When BiSb₃Te₆ (No. 44) is calculated with PBEsol, the volume per atom is 31.1 Å³/atom.
When a selenium-for-phosphorus substitution in KMoPO₅Cl (No. 129) (1/4 substitution) is calculated with HSE06 (remark: doubtful: the result may have an error that comes from the set-up or the analysis), the largest local magnetic moment (spin contribution) is 0.495 μB.
We ran PBEsol+SOC on the (100) surface of BaPt₂Al₂ intermetallic (No. 129) (film 6.6 angstroms in thickness) (remark: doubtful) and found that its density of states within about 0.2 eV of the Fermi energy is 0.430 states/eV per atom.
We ran PET-MAD-S 1.6 (machine-learned potential) on P substituting for C (site 6 of 6) in GeSi3C3Sn (P1) (1 in 12) and found that its ΔE_sub is -0.12 eV.